Calculated properties

[HSE06] BaVSbO6 [No. 163]: electronic contribution to the dielectric constant = 4.01, RI = 2.00, birefringence = 0.304, reflectance R (hν < Eg) = 0.111, αe = 16.0 Å³ per formula unit
[HSE06] MnC10O2N8H8 [No. 2]: electronic contribution to the dielectric constant = 3.01, RI = 1.74, birefringence = 0.548, reflectance R (hν < Eg) = 0.072, αe = 29.6 Å³ per formula unit
[r2SCAN] CsK2Ho(PO4)2 [No. 164]: electronic contribution to the dielectric constant = 2.69, lattice contribution to the static dielectric constant = 5.76, RI = 1.64, birefringence = 0.019, reflectance R (hν < Eg) = 0.059, αe = 18.9 Å³ per formula unit
[HSE06 + SOC] Ta2NiS5 (tantalum nickel sulfide) [No. 63]: intrinsic thermopower at 300 K = 171 μV/K, intrinsic thermopower at 600 K = 73 μV/K, intrinsic thermopower at 900 K = 28 μV/K
[PBEsol + SOC] WNiP [No. 189]: ωp (E ∥ a) = 2.6 eV, ħω_p,c = 2.6 eV
[r²SCAN+rVV10] GaAl2Sb3 [Cc], at 600 K: cutoff frequency for 50% of the phonon heat transport = 34 1/cm, cutoff frequency for 90% of the phonon heat transport = 82 1/cm
[r2SCAN] Ba8Bi4O17 [No. 107] (remark: has imaginary modes; without LO-TO splitting): highest Γ-point phonon frequency = 676 1/cm
[HSE06] K2PbBe2F8 [No. 166]: electronic contribution to the dielectric constant = 2.23, RI = 1.49, birefringence = 0.002, reflectance R (hν < Eg) = 0.039, αe = 12.0 Å³ per formula unit